First-principles data

BEEF-vdW run on hexagonal Sn₅AlMn₆Zr [P-6m2] finished: net magnetic moment μ = 1.1 μB per atom
optB86b-vdW run on monoclinic SnIrSe [P2₁/c] finished: theoretical direct band gap = 0.821 eV
DFT-HSE06 run on orthorhombic CrLaCl₃F₃ [Fmm2] finished: theoretical band-gap energy = 3.7 eV
DFT-r2SCAN run on orthorhombic NbTa₃Cu₂Sb₆ [Fmm2] finished: average nearest-neighbor distance around Ta (CN = 9) = 2.877 angstrom
DFT-HSE06 run on (100) tetragonal Cd₄SSe₂Te surface [I-42m], 15.3-Å-thick slab (remark: doubtful: the cell's symmetry or starting geometry may have kept it from a lower structure) finished: ionization potential = 5.0 eV
PET-OMAD-S (machine-learned potential) run on rhombohedral IrLa₂Ca [R-3m] finished: bulk elastic modulus = 21 GPa
DFT-r2SCAN run on L12 Ir₃Nb, Hf_Ir center, substituted fraction x = 1/24 finished: cell length a = 3.919 angstrom, average nearest-neighbor distance at the 12-coordinate dopant site = 2.820 angstrom, relative change in mean atomic volume = 1.490 %
DFT-PBEsol run on MgZrNi2 [Amm2] finished: average DOS within approximately ±0.2 eV of the Fermi level = 0.694 states/eV per atom, average electron speed at the Fermi level = 3.105 10⁵ m/s, polycrystalline shear modulus in the Voigt-Reuss-Hill approximation = 37.70 GPa, polycrystalline Young's modulus (Hill) = 101.5 GPa, Poisson's ratio ν_H in the Hill approximation = 0.346, aggregate compressional wave velocity V_P = 5.075 km/s
DFT-PBEsol run on Mg3Y4Ir [P4/mmm], Sc substituting for Y (14-fold site), 1 in 16 finished: substitution energy E_sub = 0.1 eV
DFT-r2SCAN run on tetragonal FeCuSr₂O₃S [P4/nmm], Y_Sr center (9-fold site), 25% Y substitution (remark: doubtful: the result may have an error that comes from the set-up or the analysis) finished: average nearest-neighbor distance at the 9-coordinate dopant site = 2.606 angstrom
N12 run on Rh2Sb [Pnma], (100) surface, 5.7 Å film finished: workfunction = 4.2 eV
B3PW91 run on monoclinic GaInTeS [Pm] (remark: doubtful: it includes the strain energy of another functional's geometry) finished: alloy formation enthalpy from the R3m parent compounds Ga₂TeS and In₂TeS = 13.66 meV per atom